At the r²SCAN-L level, tetragonal Al5N2As3 [I-4m2, #119] (remark: doubtful) shows an electron band mass of 0.37 m_e.
According to HSE06, Y2BiO2 [I4/mmm] (-1.2% biaxial strain in the (100) plane) (remark: without LO-TO splitting) has a highest phonon wavenumber at q = 0 (without LO–TO splitting) of 545 cm-1.